According to DFT-r2SCAN, an O interstitial (O_i) in Ti2N (#136) (lowest-energy site, O coordinated by 6 Ti and 2 N) has a minimum O-Ti distance of 1.98 Å, a minimum O-N distance of 2.54 Å and an O offset from the nearest ideal Ti position of 1.78 Å.